Computed values

r²SCAN run on tetragonal U2CuP3S in No. 129 finished: heat of formation = -1.09 eV per atom
r²SCAN run on tetragonal Li3V4N8 in No. 81 finished: heat of formation = -0.78 eV per atom
r²SCAN run on Mn3CdN in Pm-3m finished: heat of formation = -0.30 eV per atom
r²SCAN run on orthorhombic Ti3CoB2 in No. 38 finished: heat of formation = -0.67 eV per atom
r2SCAN+rVV10 run on tetragonal Rb3Zn6Ge2Sb4 in No. 139 finished: heat of formation = -0.19 eV per atom
LDA run on ZrVFe4Sn2 in P4/mmm finished: heat of formation = -0.14 eV per atom
r²SCAN run on tetragonal TiFeBe2Ge in No. 139, no spin finished: heat of formation = -0.14 eV per atom
r²SCAN run on hexagonal KSnBi in No. 186 finished: heat of formation = -0.36 eV per atom
GGA-PBE run on tetragonal LaFe2Rh2 in No. 139 finished: heat of formation = -0.18 eV per atom
GGA-PBE run on tetragonal Cr2B in No. 140 finished: heat of formation = -0.38 eV per atom
r2SCAN+U run on CrZrF6 in P-1 finished: heat of formation = -3.52 eV per atom
r²SCAN run on tetragonal Sr5Pt2Pb in No. 140 finished: heat of formation = -0.78 eV per atom